Simulation summary

orthorhombic O4RuW (space group Cmmm) was studied in GGA-PBE, where its mean density of states in a window of roughly ±0.2 eV centred on E_F equals 0.441 states/eV per atom.
B4P3N (space group P-43m) was studied in GGA-PBEsol, where its hole eff. mass (directional harmonic avg.) equals 0.273 mₑ.
Within HSE06@PBE, the (110) surface of zinc blende GaP (space group F-43m) (7.8 Å thick film) is found to have a computed min. direct gap of 2.565 eV. As measured, bulk GaP (zincblende, F-43m) has a smallest direct gap of 2.78 eV (300 K).
monoclinic PdSi6Sr2Zn (space group Cm) was studied in GGA-PBE, where its E_form equals -0.36 eV per atom.
Within MACE-MPA-0 (machine-learned potential), monoclinic Hf2O14SnTiY4 (space group C2/m) is found to have a B_0 of 187 GPa.
The (110) surface of rock salt NZr (6.4 Å thick film) was studied in GGA-PBEsol, where its work function equals 3.03 eV. Experiment gives NZr (Fm-3m) a work function of 3.9 eV.
trigonal O2TiZr (space group P321) was studied in GGA-PBEsol, where its mean density of states in a window of roughly ±0.4 eV centred on E_F equals 0.180 states/eV per atom.
Within GGA-PBE, the (110) surface of tetragonal Pb2SSe (space group P4/mmm) (6.1 Å thick film) is found to have an E_vac − E_CBM of 3.00 eV.
Within PET-OMAD-S (machine-learned potential), a neutral interstitial B atom in delta-HfN (supercell size: 54 atoms, chemical potential limit: Hf-rich) is found to have an energy of formation of 3.90 eV.
Within HSE, a neutral Si vacancy (site 1 of 7) in GeSi7 (space group C2/m) (32-atom cell) (remark: doubtful: the cell, or its vacuum, may be too small for this result) is found to have a computed largest energy gap near the Fermi level of 0.997 eV and a computed energy gap between occupied and unoccupied states of 0.997 eV.
Within SCAN, the (010) surface of orthorhombic As4Sr3 (space group Fdd2) (4.4 Å thick film) (remark: doubtful: it includes the strain energy of another functional's geometry) is found to have a surface energy per unit area of 0.56 J m⁻².
The (010) surface of orthorhombic Pt3Sc2Si2 (space group Pbam) (13.0 Å thick film) was studied in r²SCAN, where its work function equals 3.65 eV.
Within PET-OMat-S (machine-learned potential), cubic Au3W5 (space group Im-3m) (remark: doubtful: the cell and its end members may not have kept one structure) is found to have an enthalpy of mixing ΔH_mix with respect to pure Im-3m tungsten and Im-3m gold of 613.7 meV/atom.
Within GGA-PBE, the (110) surface of tetragonal Mg3O5Zn2 (space group I4/mmm) (6.4 Å thick film) (remark: doubtful: it includes the strain energy of another functional's geometry) is found to have a surface energy per unit area of 0.68 J m⁻².
Within PET-OMat-S (machine-learned potential), monoclinic GeMn2Si (space group P21) is found to have a min. optical phonon freq. at Γ (imag. as negative) of 137.0 cm⁻¹.
Within DFT-LDA, rhombohedral Cl2CsO6Rb (space group R3m) (remark: doubtful: it includes the strain energy of another functional's geometry) is found to have an E_form of -1.05 eV per atom.
The (110) surface of monoclinic NbO4Y (4.8 Å thick film) was studied in GGA-PBE, where its surface energy per unit area equals 0.90 J m⁻².
Within SCAN, a Fe atom occupying a Ru lattice site in tetragonal LaRuSi (space group P4/nmm) (sublattice concentration 1/8) is found to have a mean density of states in a window of roughly ±0.4 eV centred on E_F of 0.635 states/eV per atom.
A S atom occupying a Te lattice site (3-fold site) in monoclinic AgAuTe4 (space group P2/c) (sublattice concentration 1/16) was studied in GGA-PBEsol, where its computed energy gap between occupied and unoccupied states equals 0.000 eV.
Within GGA-PBEsol, the (11-20) surface of trigonal Al3CuTi (space group P3m1) (6.2 Å thick film) is found to have a surface energy per unit area of 1.45 J m⁻².
hexagonal CSi5 (space group P-6m2) was studied in TPSS, where its mean density of states in a window of roughly ±0.4 eV centred on E_F equals 0.115 states/eV per atom.
Within GGA-PBEsol, InSc2BN4 (space group Cm) is found to have an E_form of -0.86 eV per atom.
Within HSE, an atomically thin sheet of Ga3InSSeTe2 (remark: doubtful: it includes the strain energy of another functional's geometry) is found to have an alloy formation energy referenced to the corresponding In4Te2SeS and Ga4Te2SeS sheets of 18.83 meV/atom.
The (110) surface of orthorhombic FeNi2Pt (space group Pmmm) (8.3 Å thick film) was studied in vdW-DF-cx, where its mean density of states in a window of roughly ±0.2 eV centred on E_F equals 1.087 states/eV per atom, its spin polarization near the Fermi level equals -56.34 % and its max. atomic spin moment m_s equals 3.003 μB.